Simulation summary

Q: What does r2SCAN+rVV10 give for Ta$_{2}$TeSe$_{8}$ [I422]?
A: The electrons per atom (filled shells, Ta 5d) is 3.9, the electrons per atom (filled shells, Te 5s) is 1.9, the band centre from the Fermi level (filled shells, Te 5s) is -11.07 eV, the electrons per atom (filled shells, Te 5p) is 4.1, the band centre from the Fermi level (filled shells, Te 5p) is -2.55 eV and the electrons per atom (filled shells, Se 4p) is 4.2.

Q: What does r²SCAN give for the francium protactinium fluoride Fr$_{2}$PaF$_{6}$ [P$\bar{3}$m1]?
A: The electrons per atom (filled shells, Pa 6d) is 1.2, the band centre from the valence band top (filled shells, Pa 6d) is -7.30 eV, the electrons per atom (filled shells, Pa 5f) is 1.8, the band centre from the valence band top (filled shells, Pa 5f) is -2.65 eV, the electrons per atom (filled shells, F 2p) is 5.5 and the band centre from the valence band top (filled shells, F 2p) is -6.42 eV.